- clean Mo(110), F atom (bonded to 3 Mo of the surface; one of 2 alike) of reacted hexafluorobutadiene (split into C4F4 (on Mo) and 2 × F (on Mo)), coverage 0.89 per nm²: r²SCAN+rVV10 (remark: other products may be lower) minimum F–Mo bond distance to the substrate 2.12 Å, max. F-Mo bond length (adsorbate-substrate) 2.28 Å, height relative to the topmost heavy atom of the surface before adsorption 1.5 Å